1. Ag2HgGeS4 (I-42m), -3% biaxial strain in the (001) plane, other dimensions held: GGA-PBEsol computed energy band gap 0.25 eV
2. CrB-type YSi (Cmcm), +3% biaxial strain in the (100) plane: WC average DOS within approximately ±0.2 eV of the Fermi level 0.613 states/eV per atom, average v_F 3.947 10⁵ m/s
3. CuK₃C₄N₄ (R3c, #161): r²SCAN unit cell dimension a 9.647 angstrom, length of lattice vector c 17.03 angstrom, crystal density 2.068 g/cc, mean nearest-neighbour distance 1.640 angstrom; vs measured: density = 2.03 g/cm³
4. Y2RhGe (Amm2): r²SCAN+rVV10 computed energy band gap 0.00 eV